Computed values

PBE gives MoCrN2 [P-3m1] (-1.5% (11-20) biaxial strain) (remark: doubtful) a strain perpendicular to the (11-20) plane of 1.100 %.